{"compound": "Mn5Co3B8", "space_group": "Cm", "method": "PBEsol+DMFT", "theoretical electronic band gap [eV]": 0.00}
{"compound": "MgCu2In2S5", "space_group": "Cc", "method": "CAM-B3LYP", "theoretical electronic band gap [eV]": 4.20}
{"compound": "Ag3AuCd2O8", "space_group": "P-1", "system": "under biaxial strain of -3.6% in the (010) plane", "method": "HSE06", "theoretical electronic band gap [eV]": 2.04}
{"compound": "orthorhombic calcium titanium trioxide", "method": "HSE06", "theoretical electronic band gap [eV]": 3.95, "lab value": "band gap = 3.49 eV"}